DFT-PBEsol predicts that MnP-type palladium monosilicide (pressurized to 3 GPa) has an elastic Debye temperature of 413.9 K.
DFT-PBEsol gives aluminum arsenate (AlAsO₄) (No. 20) (constrained to the GaAsO₄ lattice) an elastic Debye temperature of 353.5 K.
EAM (force field) gives AgCu₈ (No. 162) an elastic Debye temperature of 221.0 K.
DFT-PBEsol predicts that TaWCo₃Ni₃ (No. 38) has an elastic Debye temperature of 460.4 K.
DFT (r2SCAN) predicts that Cu₃P₂O₈ (No. 2) (remark: not the ground state) has an elastic Debye temperature of 491.6 K.
DFT-PBEsol predicts that SnSi₈C (No. 160) has an elastic Debye temperature of 466.2 K.
DFT (r2SCAN) gives BaNiGe₂ (No. 63) an elastic Debye temperature of 277.8 K.
DFT-PBEsol gives NbV₈Mo (No. 12) an elastic Debye temperature of 373.1 K.
DFT-PBEsol gives Ru₇Al₃ (No. 12) an elastic Debye temperature of 464.3 K.
DFT (r2SCAN) gives Na₂ScSbTe₄ (No. 10) an elastic Debye temperature of 217.3 K.
DFT-PBEsol predicts that Ca2PtCuAl4 (Amm2) (on the lattice of Ba2PtCuAl4) has an elastic Debye temperature of 266.5 K.
DFT (r2SCAN) gives In2CS (I-42d) an elastic Debye temperature of 326.1 K.